Computed values

With DFT-HSE06, we obtain for a S-on-N substitution (SN) in YAl3N4 (No. 8) (ordered alloy, Wyckoff position 2a, coordinated by 4 Al at an average distance of 2.02 Å) a shortest S–Al bond length, q = +1 of 2.33 Å and a S off-site displacement, q = +1 of 0.07 Å.